Relaxed structures from a DFT study of an N vacancy near the interface of HfO2 on GaN(0001)

They can include metastable forms and reference structures, such as a clean host or a free molecule. Learned potentials proposed many of the starting structures, and made any amorphous part.

A periodic cell (Ga75H4Hf36N74O73, charge -1), relaxed in r2SCAN:
262
Lattice="11.4785 0 0 -0.4415 11.47 0 0.3635 -0.1144 23.3649" pbc="T T T"
N 8.917 2.552 0.044
N 2.572 3.915 0.044
N 6.702 0.38 0.085
N 5.775 3.332 0.062
N 10.922 4.68 0.089
N 4.871 6.352 0.116
N 1.816 6.977 0.104
N 10.245 7.842 0.105
N 0.99 10.201 0.117
N 0.549 1.529 0.15
N 6.991 8.601 0.221
N 4.151 9.292 0.236
N 7.982 5.613 0.277
N 9.312 10.88 0.336
N 3.663 0.928 0.351
Ga 4.363 4.532 0.705
Ga 1.23 5.188 0.708
Ga 0.557 8.374 0.736
Ga 8.466 0.8 0.787
Ga 10.706 2.858 0.781
Ga 7.539 3.756 0.776
Ga 9.815 6.078 0.824
Ga 8.809 9.035 0.755
Ga 2.787 10.55 0.78
Ga 5.38 1.587 0.876
Ga 2.231 2.153 0.857
Ga 3.513 7.551 0.922
Ga 5.827 10.041 0.864
Ga 6.601 6.83 0.968
Ga -0.348 11.331 0.987
N 1.308 5.16 2.613
N 10.647 2.937 2.747
N 7.568 3.794 2.748
N 4.434 4.556 2.701
N 0.542 8.319 2.736
N 8.456 0.723 2.752
N 5.374 1.521 2.805
N 2.26 2.196 2.792
N 9.761 6.078 2.773
N 8.89 9.091 2.751
N 5.815 9.94 2.812
N 2.729 10.633 2.761
N 6.626 6.833 2.872
N 3.496 7.572 2.857
N -0.377 11.365 2.878
Ga 6.7 0.245 3.438
Ga 3.603 0.946 3.406
Ga 0.495 1.708 3.444
Ga 8.883 2.501 3.407
Ga 5.785 3.325 3.392
Ga 2.683 4.002 3.351
Ga 11.053 4.74 3.364
Ga 8.003 5.575 3.436
Ga 10.26 7.859 3.424
Ga 7.13 8.639 3.435
Ga 4.036 9.373 3.429
Ga 0.989 10.087 3.437
Ga 9.307 10.88 3.422
Ga 4.832 6.327 3.47
Ga 1.717 6.88 3.498
N 5.803 3.345 5.347
N 2.711 4.043 5.313
N 11.041 4.785 5.328
N 6.714 0.258 5.378
N 3.613 1.018 5.355
N 0.493 1.763 5.385
N 8.891 2.525 5.37
N 7.994 5.625 5.387
N 4.796 6.432 5.418
N 10.364 7.89 5.395
N 7.173 8.65 5.39
N 4.092 9.465 5.372
N 0.977 10.213 5.378
N 9.333 10.921 5.375
Ga 1.382 5.452 5.707
Ga 11.544 -0.03 5.997
Ga 8.472 0.739 6.018
Ga 5.379 1.538 5.964
Ga 2.268 2.283 5.969
Ga 10.659 3.041 6.02
Ga 7.579 3.824 5.99
Ga 4.447 4.612 5.979
Ga 9.801 6.124 5.996
Ga 6.623 6.893 6.017
Ga 8.967 9.127 6.033
Ga 5.842 9.933 6.011
Ga 2.746 10.71 6
Ga 3.376 7.778 6.098
Ga 0.781 8.389 6.093
N 1.396 5.404 7.845
N 5.395 1.518 7.909
N 2.282 2.299 7.919
N 7.593 3.817 7.947
N 4.496 4.596 7.928
N 11.545 0.006 7.957
N 8.482 0.743 7.975
N 10.682 3.069 7.998
N 9.782 6.125 7.968
N 6.686 6.892 7.981
N 8.904 9.171 7.993
N 5.823 9.938 7.966
N 2.732 10.708 7.959
N 3.618 7.663 8.068
N 0.486 8.421 8.061
Ga 3.626 1.036 8.535
Ga 5.809 3.3 8.525
Ga 2.71 4.105 8.486
Ga 6.704 0.243 8.588
Ga 0.54 1.775 8.59
Ga 8.905 2.529 8.579
Ga 11.134 4.885 8.573
Ga 8.017 5.614 8.577
Ga 4.921 6.374 8.609
Ga 1.833 7.147 8.613
Ga 7.138 8.68 8.64
Ga 4.065 9.45 8.627
Ga 0.954 10.216 8.587
Ga 9.366 10.943 8.644
Ga 10.205 7.9 8.658
N 2.763 4.07 10.449
N 6.709 0.229 10.54
N 3.651 1.04 10.464
N 5.821 3.278 10.457
N 7.99 5.606 10.536
N 0.947 10.228 10.525
N 0.571 1.786 10.572
N 8.902 2.505 10.556
N 11.119 4.882 10.622
N 4.895 6.372 10.586
N 1.804 7.136 10.617
N 10.186 7.899 10.629
N 7.124 8.7 10.602
N 4.043 9.454 10.585
N 9.386 10.952 10.616
Ga 7.555 3.805 11.049
Ga 2.376 2.304 11.112
Ga 10.684 3.06 11.061
Ga 4.527 4.548 11.111
Ga 1.473 5.3 11.132
Ga 0.473 8.471 11.122
Ga 2.716 10.752 11.095
Ga 8.453 0.692 11.168
Ga 5.404 1.52 11.162
Ga 6.681 6.912 11.152
Ga 3.577 7.68 11.189
Ga 11.585 0.003 11.263
Ga 9.714 6.134 11.296
Ga 5.785 9.968 11.283
Ga 8.885 9.178 11.363
O 10.607 2.826 12.922
O 7.521 3.686 12.922
O 4.818 4.237 12.942
O 2.075 5.273 12.946
H 8.852 9.277 12.915
O 2.512 11.054 12.879
O 5.377 1.304 12.968
O 2.516 2.417 13.014
O 6.434 6.919 13.001
O 0.634 8.65 13.007
O 0.336 0.097 13.138
O 8.318 0.624 13.098
O 9.26 6.233 13.079
O 3.4 7.889 13.087
O 5.657 9.953 13.146
Hf 8.827 2.483 13.9
Hf 1.547 7.06 13.88
Hf 0.708 1.948 13.975
Hf 6.456 5.116 14.084
Hf 3.935 0.845 14.174
Hf 5.149 8.051 14.186
Hf 3.357 4.353 14.331
Hf 1.246 10.211 14.344
O 4.719 6.048 14.613
Hf 6.896 11.094 14.629
O 11.452 5.998 14.683
Hf 9.445 6.191 15.015
O 6.823 9.014 14.989
O 8.975 4.114 15.061
O 1.89 0.829 15.156
O 1.499 3.426 15.191
O 3.099 10.465 15.176
O 10.474 1.843 15.359
O 2.43 5.923 15.42
O 7.769 1.72 15.521
O 3.99 2.551 15.457
O 1.479 8.284 15.479
O 5.585 0.404 15.55
O 7.449 6.332 15.581
O 6.054 4.105 15.774
O -0.136 10.165 15.805
O 8.555 10.729 15.871
O 4.31 8.396 16.119
O 9.702 7.946 16.238
Hf 0.709 4.955 16.326
Hf 10.722 0.182 16.667
Hf 6.025 2.238 16.703
Hf 7.839 8.85 16.668
Hf 9.386 3.144 16.909
O 10.008 5.26 16.869
Hf 4.212 10.407 16.861
Hf 2.519 2.222 17.041
Hf 2.989 7.149 16.987
O 6.25 10.179 17.148
Hf 0.004 8.598 17.194
O 4.673 5.872 17.292
O 2.439 4.363 17.364
Hf 6.698 5.472 17.416
O 0.73 6.602 17.513
O 0.859 1.172 17.55
O 7.554 3.461 17.593
O 11.424 3.56 17.564
O 3.563 0.53 17.7
O 6.89 7.517 17.914
O 2.06 8.92 17.858
O 9.808 1.433 18.039
O 4.445 2.846 18.095
O 10.629 10.21 18.195
O 6.127 0.928 18.349
O 8.198 9.579 18.683
Hf 3.847 4.756 18.78
O 8.435 5.83 18.81
Hf 10.412 5.659 18.864
O 4.429 9.854 18.855
O 3.085 6.742 19.046
O 10.463 7.683 19.121
Hf 11.536 2.25 19.178
O 5.885 4.867 19.245
Hf 6.384 10.578 19.181
O 2.154 2.689 19.29
Hf 4.331 1.166 19.614
O 10.089 3.733 19.596
Hf 7.895 7.597 19.732
Hf 2.857 8.933 19.712
Hf 9.646 10.482 19.958
O 11.408 0.563 20.311
O 8.362 0.178 20.447
O 2.333 10.706 20.369
O 6.428 8.928 20.465
O 5.71 0.075 20.749
O 5.545 2.518 20.684
O 1.363 5.117 20.677
O 1.343 7.897 20.828
O 3.903 4.714 20.931
O 9.036 8.74 21.007
O 10.065 5.904 21.058
O 3.995 7.918 21.12
Hf 6.152 4.419 21.158
O 6.886 6.46 21.184
O 2.958 1.476 21.319
O 11.688 2.857 21.263
O 7.93 3.434 21.25
Hf 10.84 7.838 21.318
O 11.152 9.87 21.262
Hf 2.162 3.34 21.387
Hf 2.624 6.44 21.405
Hf 7.089 1.351 21.521
Hf 1.435 -0.06 21.635
Hf 9.992 3.92 21.646
Hf 5.761 8.014 22.088
H 4.003 0.904 22.697
H 8.242 5.74 22.652
H 9.775 10.752 22.69

A periodic cell (Ga75H4Hf36N74O73, net moment 1 μB), relaxed in r2SCAN:
262
Lattice="11.4785 0 0 -0.4415 11.47 0 0.3635 -0.1144 23.3649" pbc="T T T"
N 6.734 0.428 0.074
N 8.966 2.608 0.08
N 5.788 3.375 0.08
N 2.572 3.982 0.121
N 4.92 6.367 0.078
N 1.852 7.029 0.114
N 10.269 7.874 0.098
N 1.009 10.25 0.112
N 0.583 1.587 0.191
N 11.003 4.73 0.154
N 7.017 8.637 0.191
N 4.184 9.364 0.178
N 8.029 5.634 0.259
N 9.346 10.928 0.328
N 3.677 0.984 0.373
Ga 4.38 4.566 0.717
Ga 0.577 8.425 0.699
Ga 8.832 9.079 0.719
Ga 8.499 0.85 0.779
Ga 10.749 2.916 0.82
Ga 7.557 3.787 0.778
Ga 1.28 5.281 0.807
Ga 9.851 6.108 0.824
Ga 3.583 7.612 0.827
Ga 5.859 10.083 0.823
Ga 2.812 10.599 0.76
Ga 5.405 1.625 0.872
Ga 2.255 2.209 0.908
Ga 6.647 6.86 0.924
Ga -0.32 11.382 0.996
N 8.485 0.764 2.748
N 4.445 4.574 2.717
N 3.653 7.643 2.742
N 0.544 8.374 2.719
N 8.903 9.13 2.72
N 5.386 1.539 2.805
N 2.273 2.275 2.846
N 10.693 3.006 2.792
N 7.581 3.812 2.752
N 1.375 5.359 2.788
N 9.787 6.096 2.776
N 6.688 6.854 2.83
N 5.853 9.984 2.78
N 2.735 10.671 2.756
N -0.355 11.403 2.896
Ga 6.726 0.277 3.424
Ga 3.611 0.984 3.409
Ga 8.912 2.536 3.41
Ga 5.798 3.335 3.393
Ga 2.694 4.083 3.425
Ga 11.097 4.808 3.418
Ga 8.03 5.584 3.425
Ga 4.913 6.333 3.402
Ga 1.902 7.146 3.412
Ga 10.242 7.884 3.381
Ga 7.146 8.664 3.4
Ga 4.084 9.435 3.378
Ga 0.997 10.117 3.443
Ga 9.32 10.907 3.412
Ga 0.511 1.743 3.471
N 5.779 3.309 5.35
N 10.202 7.861 5.349
N 4.05 9.42 5.338
N 6.697 0.237 5.368
N 3.577 0.999 5.362
N 0.493 1.73 5.412
N 8.887 2.517 5.375
N 2.647 4.137 5.389
N 11.058 4.794 5.377
N 7.99 5.584 5.378
N 4.9 6.352 5.35
N 7.131 8.643 5.36
N 0.954 10.057 5.402
N 9.324 10.914 5.368
Ga 3.521 7.624 5.882
Ga 8.459 0.728 6.016
Ga 5.358 1.506 5.968
Ga 2.254 2.297 5.99
Ga 10.65 3.018 6.039
Ga 7.556 3.795 5.994
Ga 4.446 4.58 5.989
Ga 9.755 6.086 6.016
Ga 6.665 6.871 6.003
Ga 8.892 9.139 6.024
Ga 5.809 9.915 5.996
Ga 2.707 10.665 5.992
Ga 11.101 11.388 6.004
Ga 1.288 5.442 6.067
Ga 0.504 8.223 6.059
N 5.371 1.486 7.909
N 2.265 2.263 7.933
N 7.569 3.788 7.947
N 4.47 4.564 7.932
N 3.531 7.612 7.892
N 5.786 9.901 7.945
N 2.7 10.67 7.939
N 11.524 -0.029 7.957
N 8.454 0.71 7.971
N 10.654 3.034 8.014
N 1.357 5.312 8.036
N 9.754 6.09 7.984
N 6.653 6.869 7.964
N 0.465 8.373 8.02
N 8.879 9.144 7.984
Ga 3.605 0.992 8.535
Ga 5.79 3.268 8.531
Ga 6.675 0.206 8.585
Ga 0.518 1.74 8.601
Ga 8.875 2.492 8.588
Ga 2.715 4.035 8.56
Ga 7.977 5.585 8.586
Ga 4.873 6.355 8.568
Ga 1.798 7.107 8.63
Ga 7.109 8.655 8.634
Ga 4.02 9.39 8.568
Ga 0.928 10.174 8.572
Ga 9.341 10.916 8.647
Ga 11.065 4.832 8.664
Ga 10.17 7.867 8.666
N 6.683 0.194 10.532
N 3.629 0.998 10.46
N 5.797 3.249 10.458
N 2.752 4.026 10.498
N 7.957 5.579 10.537
N 4.856 6.354 10.544
N 4.012 9.402 10.532
N 0.92 10.19 10.51
N 0.551 1.755 10.578
N 8.876 2.473 10.56
N 1.782 7.109 10.613
N 10.163 7.869 10.626
N 7.1 8.673 10.588
N 9.363 10.925 10.614
N 11.081 4.848 10.675
Ga 2.358 2.255 11.135
Ga 10.656 3.016 11.085
Ga 7.53 3.773 11.056
Ga 4.514 4.526 11.121
Ga 1.453 5.267 11.148
Ga 6.644 6.889 11.136
Ga 0.448 8.442 11.131
Ga 2.695 10.707 11.081
Ga 8.424 0.66 11.175
Ga 5.38 1.486 11.159
Ga 3.551 7.651 11.197
Ga 11.564 -0.029 11.266
Ga 9.675 6.109 11.317
Ga 5.75 9.932 11.265
Ga 8.856 9.152 11.36
O 10.585 2.793 12.937
O 7.502 3.665 12.924
O 4.809 4.232 12.946
H 8.827 9.244 12.91
O 2.497 11.021 12.865
O 5.357 1.284 12.963
O 2.5 2.381 13.028
O 2.064 5.26 12.958
O 6.391 6.899 12.979
O 0.61 8.627 13.006
O 0.322 0.081 13.138
O 8.294 0.607 13.1
O 9.209 6.218 13.088
O 3.38 7.869 13.082
O 5.617 9.923 13.126
Hf 8.803 2.467 13.912
Hf 1.53 7.045 13.891
Hf 0.692 1.934 13.994
Hf 6.457 5.109 14.088
Hf 3.911 0.827 14.165
Hf 5.132 8.043 14.181
Hf 3.36 4.352 14.347
Hf 1.223 10.197 14.341
O 4.708 6.035 14.621
Hf 6.875 11.085 14.636
O 11.434 5.982 14.679
Hf 9.427 6.186 15.024
O 6.816 9.008 14.968
O 8.938 4.104 15.064
O 1.873 0.808 15.162
O 1.483 3.414 15.208
O 3.078 10.448 15.17
O 10.456 1.847 15.379
O 2.417 5.92 15.431
O 5.558 0.393 15.544
O 7.743 1.699 15.521
O 3.979 2.539 15.455
O 1.45 8.278 15.482
O 7.43 6.333 15.579
O 6.036 4.1 15.775
O 11.325 10.164 15.808
O 8.55 10.729 15.866
O 4.297 8.382 16.116
O 9.696 7.945 16.232
Hf 0.697 4.954 16.331
Hf 7.835 8.846 16.648
Hf 10.712 0.183 16.681
Hf 6.006 2.228 16.695
Hf 9.37 3.142 16.916
O 9.988 5.26 16.858
Hf 4.191 10.395 16.855
Hf 2.523 2.219 17.043
Hf 2.988 7.133 17.005
O 6.241 10.179 17.121
Hf -0.001 8.595 17.185
O 4.657 5.861 17.31
O 2.429 4.354 17.37
Hf 6.683 5.463 17.425
O 0.72 6.599 17.523
O 0.845 1.211 17.554
O 7.538 3.451 17.59
O 11.389 3.615 17.628
O 3.554 0.522 17.708
O 6.907 7.51 17.907
O 2.067 8.912 17.861
O 9.804 1.436 18.052
O 4.434 2.84 18.099
O 10.657 10.212 18.206
O 6.122 0.932 18.346
O 8.216 9.594 18.653
Hf 3.831 4.735 18.803
O 8.43 5.797 18.811
O 4.439 9.841 18.845
Hf 10.407 5.62 18.865
O 3.078 6.729 19.071
O 10.408 7.656 19.121
Hf 11.538 2.266 19.203
Hf 6.394 10.584 19.151
O 2.151 2.709 19.327
O 5.871 4.863 19.257
Hf 4.327 1.167 19.622
O 10.068 3.718 19.646
Hf 7.949 7.598 19.695
Hf 2.865 8.947 19.713
Hf 9.654 10.495 19.955
O 11.409 0.579 20.33
O 8.366 0.183 20.427
O 6.461 8.934 20.421
O 2.354 10.736 20.357
O 5.715 0.071 20.735
O 5.546 2.524 20.694
O 1.366 5.118 20.699
O 1.349 7.906 20.826
O 3.902 4.71 20.96
O 9.048 8.766 21.006
O 10.077 5.905 21.074
O 4.012 7.929 21.117
Hf 6.158 4.433 21.171
O 6.923 6.474 21.158
O 11.179 9.876 21.247
O 2.964 1.498 21.347
O 11.682 2.866 21.299
O 7.933 3.431 21.275
Hf 10.845 7.846 21.301
Hf 2.147 3.354 21.443
Hf 2.635 6.447 21.393
Hf 7.093 1.351 21.491
Hf 1.452 -0.046 21.627
Hf 9.992 3.931 21.677
Hf 5.807 8.034 22.034
H 8.292 5.757 22.632
H 3.988 0.979 22.72
H 9.819 10.816 22.681

A periodic cell (Ga75H4Hf36N74O73, net moment 1 μB), relaxed in r2SCAN:
262
Lattice="11.4785 0 0 -0.4415 11.47 0 0.3635 -0.1144 23.3649" pbc="T T T"
N 6.71 0.397 0.083
N 8.934 2.576 0.062
N 5.776 3.353 0.072
N 2.569 3.943 0.077
N 10.949 4.701 0.118
N 4.88 6.367 0.122
N 1.825 6.999 0.113
N 10.248 7.856 0.099
N 0.995 10.226 0.113
N 0.558 1.555 0.168
N 6.994 8.617 0.214
N 4.157 9.315 0.233
N 7.995 5.625 0.274
N 9.321 10.901 0.33
N 3.667 0.951 0.36
Ga 4.368 4.549 0.708
Ga 1.244 5.223 0.737
Ga 0.557 8.401 0.7
Ga 8.812 9.054 0.733
Ga 8.475 0.821 0.781
Ga 10.72 2.881 0.795
Ga 7.543 3.771 0.775
Ga 9.824 6.093 0.82
Ga 2.794 10.572 0.769
Ga 5.388 1.605 0.872
Ga 2.238 2.175 0.871
Ga 3.531 7.576 0.898
Ga 5.834 10.057 0.852
Ga 6.613 6.844 0.954
Ga -0.343 11.355 0.985
N 7.573 3.804 2.749
N 4.439 4.565 2.711
N 1.33 5.231 2.68
N 0.525 8.354 2.719
N 8.887 9.111 2.737
N 8.464 0.74 2.75
N 5.379 1.53 2.804
N 2.265 2.227 2.81
N 10.664 2.968 2.767
N 9.768 6.089 2.775
N 3.524 7.592 2.847
N 5.82 9.955 2.806
N 2.731 10.651 2.759
N 6.641 6.845 2.862
N -0.373 11.385 2.881
Ga 6.708 0.258 3.431
Ga 3.608 0.964 3.403
Ga 0.501 1.726 3.449
Ga 8.893 2.516 3.405
Ga 5.792 3.329 3.39
Ga 2.692 4.028 3.371
Ga 11.063 4.767 3.382
Ga 8.008 5.581 3.429
Ga 4.858 6.328 3.447
Ga 1.743 6.986 3.411
Ga 10.239 7.875 3.398
Ga 7.132 8.652 3.421
Ga 4.046 9.397 3.413
Ga 0.99 10.112 3.424
Ga 9.309 10.894 3.413
N 5.804 3.332 5.347
N 2.705 4.077 5.334
N 11.073 4.808 5.348
N 6.711 0.248 5.373
N 3.608 1.01 5.355
N 0.501 1.756 5.391
N 8.901 2.529 5.37
N 8.001 5.612 5.382
N 4.84 6.402 5.398
N 10.31 7.883 5.373
N 7.161 8.648 5.379
N 4.069 9.434 5.367
N 0.978 10.164 5.376
N 9.335 10.921 5.369
Ga 1.378 5.41 5.871
Ga 8.473 0.739 6.015
Ga 5.379 1.527 5.967
Ga 2.272 2.284 5.975
Ga 10.665 3.039 6.026
Ga 7.579 3.814 5.993
Ga 4.465 4.595 5.988
Ga 9.787 6.114 6.004
Ga 6.652 6.886 6.015
Ga 8.938 9.139 6.03
Ga 5.834 9.928 6.008
Ga 2.74 10.697 6
Ga 11.104 11.43 5.996
Ga 3.49 7.706 6.065
Ga 0.644 8.364 6.052
N 5.394 1.507 7.908
N 2.284 2.288 7.92
N 7.593 3.808 7.946
N 4.496 4.586 7.931
N 1.393 5.378 7.897
N 11.547 -0.008 7.951
N 8.48 0.733 7.97
N 10.682 3.059 7.999
N 9.782 6.114 7.969
N 6.683 6.884 7.975
N 3.602 7.646 8.024
N 0.496 8.395 8.011
N 8.905 9.162 7.987
N 5.818 9.925 7.958
N 2.729 10.694 7.95
Ga 3.626 1.022 8.537
Ga 5.812 3.287 8.531
Ga 2.724 4.079 8.516
Ga 6.702 0.232 8.588
Ga 0.54 1.762 8.593
Ga 8.902 2.517 8.582
Ga 11.115 4.866 8.606
Ga 8.011 5.604 8.582
Ga 4.92 6.362 8.611
Ga 1.832 7.134 8.625
Ga 7.137 8.672 8.642
Ga 4.06 9.437 8.618
Ga 0.954 10.2 8.576
Ga 9.364 10.936 8.644
Ga 10.203 7.888 8.653
N 6.707 0.216 10.536
N 3.649 1.026 10.462
N 5.819 3.268 10.458
N 2.764 4.056 10.463
N 7.987 5.597 10.534
N 0.944 10.211 10.51
N 0.571 1.775 10.569
N 8.9 2.494 10.554
N 11.116 4.87 10.632
N 4.89 6.365 10.578
N 1.804 7.126 10.608
N 10.191 7.89 10.615
N 7.124 8.69 10.598
N 4.039 9.436 10.569
N 9.385 10.943 10.61
Ga 2.374 2.287 11.121
Ga 10.681 3.043 11.068
Ga 7.554 3.794 11.052
Ga 4.529 4.538 11.12
Ga 1.473 5.289 11.141
Ga 0.472 8.461 11.128
Ga 2.714 10.737 11.09
Ga 8.45 0.681 11.171
Ga 5.403 1.507 11.163
Ga 6.679 6.904 11.154
Ga 3.575 7.669 11.197
Ga 11.585 -0.009 11.261
Ga 9.71 6.126 11.298
Ga 5.781 9.956 11.281
Ga 8.885 9.169 11.358
O 10.604 2.816 12.924
O 7.517 3.679 12.92
O 4.814 4.229 12.945
O 2.073 5.271 12.949
H 8.862 9.26 12.908
O 2.506 11.044 12.871
O 5.375 1.293 12.966
O 2.511 2.407 13.017
O 6.425 6.907 12.996
O 0.63 8.641 13.003
O 0.335 0.092 13.132
O 8.314 0.616 13.096
O 9.257 6.235 13.074
O 3.396 7.881 13.085
O 5.647 9.941 13.14
Hf 8.822 2.476 13.903
Hf 1.542 7.055 13.889
Hf 0.703 1.943 13.982
Hf 6.456 5.107 14.089
Hf 3.929 0.837 14.171
Hf 5.146 8.044 14.188
Hf 3.358 4.351 14.339
Hf 1.239 10.207 14.342
O 4.715 6.04 14.615
Hf 6.889 11.091 14.63
O 11.447 5.992 14.683
Hf 9.439 6.192 15.013
O 6.821 9.011 14.981
O 8.959 4.112 15.057
O 1.887 0.821 15.155
O 1.493 3.422 15.198
O 3.094 10.457 15.169
O 10.468 1.846 15.363
O 2.426 5.922 15.426
O 5.576 0.399 15.549
O 7.76 1.714 15.518
O 3.986 2.545 15.454
O 1.465 8.285 15.481
O 7.442 6.331 15.578
O 6.044 4.102 15.778
O -0.143 10.168 15.803
O 8.552 10.729 15.87
O 4.303 8.387 16.117
O 9.7 7.947 16.232
Hf 0.704 4.956 16.328
Hf 10.716 0.183 16.671
Hf 6.019 2.231 16.703
Hf 7.839 8.847 16.66
Hf 9.377 3.144 16.906
O 9.994 5.264 16.861
Hf 4.204 10.399 16.857
Hf 2.523 2.218 17.04
Hf 2.988 7.141 16.999
O 6.246 10.176 17.138
Hf 0.001 8.598 17.185
O 4.666 5.869 17.302
O 2.435 4.357 17.365
Hf 6.693 5.468 17.418
O 0.851 1.194 17.549
O 0.725 6.602 17.518
O 7.548 3.454 17.591
O 11.403 3.591 17.594
O 3.557 0.522 17.702
O 6.898 7.512 17.911
O 2.063 8.915 17.86
O 9.805 1.436 18.041
O 4.438 2.838 18.097
O 10.638 10.21 18.196
O 6.124 0.926 18.352
O 8.204 9.58 18.672
Hf 3.842 4.743 18.787
O 8.428 5.811 18.813
Hf 10.405 5.638 18.861
O 4.431 9.848 18.851
O 3.081 6.734 19.064
O 10.434 7.667 19.123
Hf 11.533 2.257 19.185
O 5.88 4.856 19.246
Hf 6.386 10.575 19.168
O 2.149 2.702 19.307
Hf 4.325 1.154 19.617
O 10.077 3.725 19.619
Hf 7.914 7.594 19.719
Hf 2.856 8.942 19.713
Hf 9.647 10.485 19.955
O 11.404 0.569 20.316
O 8.361 0.175 20.438
O 6.439 8.926 20.449
O 2.34 10.727 20.355
O 5.709 0.065 20.746
O 5.541 2.512 20.69
O 1.355 5.123 20.695
O 1.343 7.904 20.829
O 3.901 4.713 20.941
O 9.037 8.75 21.009
O 10.059 5.902 21.067
O 3.997 7.933 21.126
Hf 6.156 4.412 21.155
O 6.889 6.461 21.18
O 2.957 1.485 21.334
O 11.684 2.86 21.278
O 7.93 3.424 21.26
Hf 10.838 7.837 21.302
O 11.162 9.871 21.253
Hf 2.153 3.347 21.402
Hf 2.628 6.444 21.395
Hf 7.087 1.341 21.506
Hf 1.437 -0.05 21.625
Hf 9.989 3.923 21.656
Hf 5.775 8.02 22.065
H 8.255 5.75 22.648
H 3.995 0.935 22.706
H 9.787 10.78 22.684
